Calculated properties

Crystal & Symmetry & Method & Modulus of the tantalum nuclear quadrupole coupling e²Qq/h [MHz] & Highest-frequency Ta NQR line [MHz] & Electric field gradient V$_{zz}$ at Se [×10²¹ V/m²] & EFG asymmetry parameter η at the Se site \\
\hline
TaCsSe$_3$ & P6$_3$mc & r2SCAN+rVV10 & 533 & 114 & 14.6 & 0.68 \\